Relaxed structures from a DFT study of the reaction O-Cr(acac)2* + H2O → O-Cr(OH)(acac)* + Hacac (co-reactant's ligand exchange; following O-H* + Cr(acac)3 → O-Cr(acac)2* + Hacac; the grafted Cr is bonded to one O and one OH of the surface) on α-cristobalite SiO2(101) with 4.9 single silanols per nm²

They can include metastable forms and reference structures, such as a clean host or a free molecule. Learned potentials proposed many of the starting structures, and made any amorphous part.

A slab (C5CrH23O67Si32, net moment 3 μB), relaxed in r2SCAN+rVV10 with the first 40 atoms held:
128
Lattice="12.8567 0 0 -2.0524 12.6918 0 0 0 27.5" pbc="T T F"
H 7.08 2.814 6
H 3.353 5.987 6
H -0.375 9.16 6
H 8.755 12.333 6
H 1.73 0.184 6.474
H 10.859 3.357 6.474
H 7.132 6.53 6.474
H 3.405 9.703 6.474
O 5.86 1.102 7.332
O 2.133 4.275 7.332
O 11.262 7.448 7.332
O 7.535 10.621 7.332
Si 6.589 2.542 7.355
Si 2.862 5.715 7.355
Si -0.866 8.888 7.355
Si 8.264 12.061 7.355
Si 2.254 0.295 7.843
O 9.267 0.518 7.773
Si 11.383 3.467 7.843
O 5.539 3.691 7.773
Si 7.656 6.64 7.843
O 1.812 6.864 7.773
Si 3.929 9.813 7.843
O 10.941 10.037 7.773
O 0 2.816 7.898
O 9.129 5.989 7.898
O 5.402 9.162 7.898
O 1.675 12.335 7.898
Si 5.232 0.017 8.345
O 2.383 1.84 8.29
Si 1.505 3.19 8.345
O 11.512 5.013 8.29
Si 10.634 6.363 8.345
O 7.785 8.186 8.29
Si 6.907 9.536 8.345
O 4.058 11.358 8.29
O 7.806 2.577 8.414
O 4.078 5.75 8.414
O 0.351 8.923 8.414
O 9.481 12.096 8.414
Si 9.104 1.718 8.854
O 10.406 2.674 8.865
Si 5.375 4.893 8.859
O 6.683 5.842 8.864
Si 1.648 8.066 8.852
O 2.955 9.016 8.864
Si 10.783 11.239 8.852
O -0.776 12.199 8.861
O 5.283 0.661 9.819
O 1.526 3.84 9.818
O 10.619 6.984 9.838
O 6.956 10.17 9.824
O 1.419 7.506 10.348
O 8.913 1.137 10.355
O 5.16 4.353 10.371
O 10.617 10.671 10.354
Si 4.576 0.403 11.239
O 0.017 2.212 11.223
O 5.519 8.464 11.216
O 1.73 11.69 11.191
Si 0.835 3.611 11.25
O 9.179 5.363 11.329
Si 9.972 6.779 11.302
Si 6.283 9.889 11.255
O 3.576 1.631 11.541
O -0.155 4.836 11.585
O 8.979 8.006 11.647
O 5.235 11.093 11.554
Si 9.371 1.348 11.895
Si 5.617 4.542 11.916
Si 1.912 7.728 11.875
Si -1.764 10.914 11.886
O 7.085 3.915 12.137
O 3.379 7.087 12.064
O 10.848 0.762 12.165
O -0.301 10.307 12.171
O -1.658 12.492 12.227
O 9.445 2.909 12.281
O 2.053 9.288 12.255
O 5.738 0.4 12.378
Si 12.396 1.159 12.365
O 1.994 3.596 12.379
Si 8.624 4.296 12.422
O 5.722 6.092 12.354
O 11.152 6.795 12.408
Si 4.91 7.493 12.378
O 7.414 9.95 12.406
Si 1.255 10.691 12.399
Si 3.31 2.718 12.709
Si 5.004 12.227 12.674
O 8.328 0.511 12.829
Si -0.381 5.938 12.755
O 0.878 6.95 12.85
Si 8.775 9.146 12.792
O 10.022 10.168 12.836
O 4.57 3.722 12.854
O -0.212 1.844 13.828
O 5.121 8.271 13.779
O 1.59 11.445 13.779
O 8.76 4.903 13.919
H 3.222 0.979 14.099
H 0.708 1.815 14.132
O 2.946 1.908 14.08
H 5.104 10.488 14.076
O 4.677 11.365 14.077
H -0.451 4.249 14.222
O -0.668 5.187 14.17
H 9.638 5.165 14.219
O 8.643 8.517 14.275
H 4.337 8.536 14.357
H 7.846 8.01 14.457
Cr 2.852 11.147 15.128
O 3.292 9.319 15.206
O 5.142 0.316 15.63
H 5.069 2.875 15.645
H 2.634 8.775 15.649
C 4.405 1.011 16.411
O 1.532 10.909 16.481
C 4.829 2.428 16.61
C 3.283 0.497 17.073
H 4.067 3.016 17.115
H -1.043 10.969 17.15
C 0.883 11.839 17.084
H 5.744 2.439 17.21
H 2.68 1.179 17.654
C -0.308 11.366 17.854
H -0.764 12.16 18.44
H -0.017 10.541 18.507

A slab (C5CrH23O67Si32, net moment 3 μB), relaxed in r2SCAN+rVV10 with the first 40 atoms held:
128
Lattice="12.8567 0 0 -2.0524 12.6918 0 0 0 27.5" pbc="T T F"
H 7.08 2.814 6
H 3.353 5.987 6
H -0.375 9.16 6
H 8.755 12.333 6
H 1.73 0.184 6.474
H 10.859 3.357 6.474
H 7.132 6.53 6.474
H 3.405 9.703 6.474
O 5.86 1.102 7.332
O 2.133 4.275 7.332
O 11.262 7.448 7.332
O 7.535 10.621 7.332
Si 6.589 2.542 7.355
Si 2.862 5.715 7.355
Si -0.866 8.888 7.355
Si 8.264 12.061 7.355
Si 2.254 0.294 7.843
O 9.266 0.518 7.774
Si 11.383 3.467 7.843
O 5.539 3.691 7.774
Si 7.656 6.64 7.843
O 1.812 6.864 7.774
Si 3.929 9.813 7.843
O 10.942 10.037 7.774
O 0 2.816 7.898
O 9.129 5.989 7.898
O 5.402 9.162 7.898
O 1.675 12.335 7.898
Si 5.232 0.017 8.345
O 2.383 1.84 8.29
Si 1.505 3.19 8.345
O 11.512 5.013 8.29
Si 10.634 6.363 8.345
O 7.785 8.186 8.29
Si 6.907 9.536 8.345
O 4.058 11.358 8.29
O 7.806 2.577 8.414
O 4.078 5.75 8.414
O 0.351 8.923 8.414
O 9.48 12.096 8.414
Si 10.779 11.239 8.848
Si 9.104 1.718 8.855
O 10.406 2.674 8.864
Si 5.374 4.887 8.852
O 6.678 5.844 8.866
Si 1.655 8.07 8.859
O 2.957 9.023 8.861
O -0.777 12.194 8.864
O 5.293 0.709 9.791
O 1.526 3.818 9.834
O 10.631 6.984 9.837
O 6.903 10.17 9.83
O 5.151 4.271 10.327
O 10.569 10.658 10.339
O 8.925 1.134 10.357
O 1.498 7.555 10.386
O 1.764 11.67 11.052
Si 4.566 0.408 11.188
O 0.017 2.207 11.258
Si 0.861 3.592 11.282
O 9.195 5.357 11.322
Si 9.984 6.772 11.302
O 5.521 8.49 11.315
Si 6.284 9.913 11.294
O 3.521 1.587 11.516
O -0.1 4.841 11.629
O 8.986 7.996 11.645
O 5.235 11.102 11.652
Si 9.395 1.352 11.893
Si 5.639 4.454 11.86
Si 1.971 7.772 11.926
Si 11.094 10.884 11.852
O -0.283 10.272 12.041
O 7.116 3.837 12.058
O 10.858 0.732 12.17
O 5.754 6.015 12.221
O 3.426 7.144 12.208
O -1.649 12.456 12.207
O 5.727 0.443 12.32
O 9.504 2.914 12.265
O 2.105 9.345 12.329
Si 1.245 10.739 12.29
Si 12.408 1.125 12.377
O 2.012 3.543 12.422
Si 8.631 4.273 12.394
O 11.168 6.794 12.406
Si 5.005 7.424 12.439
O 7.472 9.999 12.384
Si 3.332 2.654 12.724
Si 4.986 12.299 12.701
O 8.33 0.557 12.84
O 4.603 3.651 12.817
Si -0.347 5.968 12.768
Si 8.788 9.137 12.787
O 10.082 10.11 12.848
O 0.89 7.006 12.854
O 1.559 11.557 13.63
O -0.195 1.76 13.858
O 8.7 4.873 13.896
O 5.435 7.945 13.899
H 3.294 0.874 14.053
O 3.046 1.817 14.094
H 0.725 1.723 14.157
H 9.551 5.185 14.222
O -0.629 5.263 14.208
O 4.559 11.632 14.17
H -0.362 4.344 14.31
O 8.595 8.504 14.262
H 7.73 8.103 14.416
H 4.881 8.534 14.486
H 5.219 11.125 14.665
H -1.281 8.968 14.754
Cr 2.762 10.649 14.836
O 1.361 9.465 15.332
O 4.102 9.487 15.508
C -0.875 8.909 15.77
H -0.523 7.886 15.911
C 0.267 9.862 15.866
H 3.815 8.883 16.199
O 2.349 11.887 16.191
H 11.18 9.142 16.466
C 0.123 11.105 16.497
H 3.073 1.433 16.747
C 1.16 12.022 16.665
H -0.835 11.341 16.935
C 3.002 0.59 17.44
H 2.036 0.609 17.939
H 3.803 0.707 18.171

A slab (C5CrH23O67Si32, net moment 3 μB), relaxed in r2SCAN+rVV10 with the first 40 atoms held:
128
Lattice="12.8567 0 0 -2.0524 12.6918 0 0 0 27.5" pbc="T T F"
H 7.08 2.814 6
H 3.353 5.987 6
H -0.375 9.16 6
H 8.755 12.333 6
H 1.73 0.184 6.474
H 10.859 3.357 6.474
H 7.132 6.53 6.474
H 3.405 9.703 6.474
O 5.86 1.102 7.332
O 2.133 4.275 7.332
O 11.262 7.448 7.332
O 7.535 10.621 7.332
Si 6.589 2.542 7.355
Si 2.862 5.715 7.355
Si -0.866 8.888 7.355
Si 8.264 12.061 7.355
Si 2.254 0.294 7.843
O 9.266 0.518 7.774
Si 11.383 3.467 7.843
O 5.539 3.691 7.774
Si 7.656 6.64 7.843
O 1.812 6.864 7.774
Si 3.929 9.813 7.843
O 10.942 10.037 7.774
O 0 2.816 7.898
O 9.129 5.989 7.898
O 5.402 9.162 7.898
O 1.675 12.335 7.898
Si 5.232 0.017 8.345
O 2.383 1.84 8.29
Si 1.505 3.19 8.345
O 11.512 5.013 8.29
Si 10.634 6.363 8.345
O 7.785 8.186 8.29
Si 6.907 9.536 8.345
O 4.058 11.358 8.29
O 7.806 2.577 8.414
O 4.078 5.75 8.414
O 0.351 8.923 8.414
O 9.48 12.096 8.414
Si 10.782 11.243 8.849
Si 9.1 1.718 8.851
O 10.409 2.667 8.866
Si 5.379 4.895 8.852
O 6.682 5.849 8.863
Si 1.646 8.062 8.85
O 2.952 9.014 8.866
O -0.773 12.195 8.865
O 5.234 0.659 9.828
O 1.563 3.806 9.832
O 10.661 6.993 9.831
O 6.965 10.155 9.831
O 8.859 1.141 10.341
O 1.409 7.47 10.334
O 5.194 4.345 10.356
O 10.598 10.698 10.361
O 0.105 2.122 11.228
O 5.481 8.5 11.242
O 1.81 11.641 11.245
Si 4.617 0.387 11.295
Si 0.914 3.529 11.276
O 9.277 5.281 11.255
Si 10.028 6.714 11.286
Si 6.308 9.893 11.275
O -0.12 4.729 11.594
O 5.303 11.107 11.607
O 3.593 1.566 11.704
O 8.999 7.902 11.652
Si 9.391 1.304 11.859
Si 5.691 4.539 11.886
Si 1.94 7.637 11.853
Si 11.092 10.856 11.891
O 10.871 0.668 11.972
O 3.414 6.999 11.991
O 7.162 3.911 12.086
O -0.288 10.254 12.112
Si 12.372 1.106 12.339
O 9.527 2.858 12.276
O 5.804 6.098 12.313
Si 4.925 7.45 12.348
O 2.069 9.195 12.253
O 5.813 0.392 12.382
O 2.05 3.528 12.418
Si 8.707 4.249 12.375
O 11.207 6.724 12.398
O 7.455 9.858 12.414
Si 1.276 10.599 12.37
O -1.669 12.418 12.358
Si -0.339 5.841 12.746
Si 3.409 2.73 12.833
O 4.652 3.759 12.831
O 0.926 6.848 12.842
Si 8.802 9.042 12.792
O 10.056 10.062 12.835
Si 5.064 12.216 12.764
O 8.403 0.5 12.855
O 12.482 1.852 13.785
O 5.055 8.104 13.833
O 1.584 11.256 13.805
O 8.869 4.915 13.85
H 5.048 9.066 13.918
H -0.791 12.592 14.033
H -0.407 4.151 14.196
H 9.77 5 14.184
O -0.644 5.088 14.16
O 4.82 11.438 14.177
O 3.302 2.149 14.326
O 8.71 8.387 14.269
H 8.153 7.608 14.365
H 0.111 1.395 14.49
H 2.617 1.47 14.522
H 3.902 11.436 14.476
O 1.606 0.142 14.908
H 11.281 7.948 14.86
Cr 0.77 11.504 15.407
O -0.357 10.074 15.716
C -1.095 7.862 15.838
C 0.014 8.847 15.927
H -0.756 6.843 15.996
H 4.17 8.364 16.091
C 1.313 8.47 16.235
H 1.516 7.415 16.361
O 2.231 10.643 16.357
C 2.355 9.377 16.486
H 10.992 8.125 16.568
C 3.685 8.868 16.933
H 4.314 9.69 17.265
H 3.575 8.128 17.725
